Calculated properties

crystal & symmetry & functional & volume per atom [Å^3/atom] \\
\hline
cubic MgWRuOs intermetallic & F$\bar{4}$3m, #216 & r2SCAN meta-GGA & 15 \\